Simulation summary

[r2SCAN] CaGe(BO3)2 in R-3, (10-17) surface: surface formation energy = 0.99 J m⁻²
[PBEsol] MgZn2-type Tc2Zr, (20-23) facet: surface formation energy = 2.88 J m⁻²